First-principles data

formula  symmetry  method  result
strontium hafnium aluminum oxide Sr₂HfAlO₆  Fm3̄m  DFT (LDA)  density of states N(E) averaged over approximately E_F ± 0.2 eV 0.462 states/eV per atom
Nb-Zn-Cu compound NbZnCu₄  F4̄3m  DFT-PBEsol  density of states N(E) averaged over approximately E_F ± 0.2 eV 0.843 states/eV per atom; Voigt–Reuss–Hill shear modulus 61.58 GPa; Hill Young's modulus E_H 164.6 GPa; elastic stiffness c11 221.4 GPa; elastic stiffness c12 141.1 GPa; elastic stiffness c44 82.00 GPa